Computed values

Q: What does DFT-r2SCAN give for Mg2O6SrW [C2/m]?
A: The me* is 1.04 m_e.